First-principles data

amorphous SiO2 surface with an OH density of 4.1 nm⁻², reaction [C5H13O2Si]* + Ru(PhEt)(Et-chd) → [C5H13O2Si]Ru(PhEt)* + Et-chd (Ru(PhEt)(Et-chd) = (1-ethyl-1,4-cyclohexadiene)(ethylbenzene)ruthenium) at a full inhibitor layer of trimethoxy(propyl)silane (bound by Si(nPr)(OMe)3 + H* → SiC5H13O2* + CH4O; 2.8 per nm²), less one molecule per cell,, in-plane cell area 1.45 nm² by rev-vdW-DF2//r2SCAN+rVV10 (remark: not checked against measurements; from a constrained structure, not a true saddle; one patch of a glass that a learned potential made; the constraint may raise the top; the products lie above the transition state; the slab has a lower form) -> ΔETS (vs. separated reactants) 2.21 eV